Computed values

Task: estimate the r2SCAN result for Pd2PSb2Cl (P2_1, no. 4).
Answer: ΔEf -0.4 eV atom⁻¹

Q: What does PBE give for HfZr2Zn (Fm-3m, no. 225)?
A: The ΔEf is 0.0 eV atom⁻¹.

Q: What does PBE give for Mn3Co4Ge4 (Immm, no. 71)?
A: The ΔEf is -0.1 eV atom⁻¹.

Task: estimate the PBE result for Al4GeO8 (C2/m, no. 12).
Answer: ΔEf -2.7 eV atom⁻¹